Computed values

Compound & Space group & Case & Functional & Remark & Result \\
\hline
Ni1 Pt6 W1 & P4/mmm & - & DFT (PBEsol) & doubtful & spin polarisation in the vicinity of the Fermi level -18.72 %; largest atomic spin magnetic moment 0.552 μ_B \\
Al8 Co1 Ni1 Pt2 Ru4 & I4/mmm & - & DFT-LDA & - & total magnetic moment per atom 0.02 Bohr magnetons per atom \\
NaLiZnO2 & P3m1 & Al substituting for Zn, 1 in 9 & HSE06 hybrid DFT & - & theoretical largest spacing between adjacent energy levels near the Fermi level 3.182 eV; theoretical HOMO-LUMO energy gap ΔE$_{HL}$ 0.000 eV \\
Ba1 Ga1 O5 Ta1 & C2/c & - & HSE06 hybrid DFT & - & theoretical minimum direct energy gap 5.132 eV \\
Al1 Ba1 Ge1 Zn2 & I4mm & neutral missing germanium atom, 25 atoms per supercell, pure elements as reference & PET-MAD-S 1.6 (machine-learned potential) & - & energy of formation 1.80 eV \\
rutile VO$_{2}$ & - & iridium replacing vanadium, 1 in every 8 substituted & MGGAC & - & DOS near E$_{F}$ (about ±0.4 eV) 0.291 states/eV per atom; spin polarisation in the vicinity of the Fermi level 98.74 %; net μ$_{spin}$ per cell 6 μ_B; largest atomic spin magnetic moment 1.224 μ_B \\
In7 Pt4 Rh2 Sn1 & Pm & - & DFT (PBEsol) & - & formation energy per atom -0.34 eV atom⁻¹ \\
Al3 Ga1 N6 Sc2 & P4mm & titanium replacing scandium (site 1 of 2), 1 in every 8 substituted & HSE06 hybrid DFT & - & theoretical HOMO-LUMO energy gap ΔE$_{HL}$ 0.000 eV \\
F6 In1 Mo1 & R$\bar{3}$ & niobium replacing molybdenum, 1 in every 4 substituted & CAM-B3LYP & - & theoretical largest spacing between adjacent energy levels near the Fermi level 5.122 eV; theoretical HOMO-LUMO energy gap ΔE$_{HL}$ 5.122 eV; net μ$_{spin}$ per cell 11 μ_B; largest atomic spin magnetic moment 2.024 μ_B \\
Ge4 Si3 Sn5 & Cm & thallium replacing tin (next to 1 Ge and 3 Sn), 1 in every 15 substituted & r2SCAN+rVV10+SOC & doubtful: it includes the strain energy of another functional's geometry & substitutional energy 0.62 eV \\
La3YSb4 & Cmmm & neutral La vacancy (site 1 of 2), 32-atom cell, from the pure elements & DFT (PBEsol) & - & energy of formation 5.54 eV \\
Au1 Li4 & I4/m & - & MACE-MPA-0 (machine-learned potential) & - & mean atomic volume 16.4 A^3/atom \\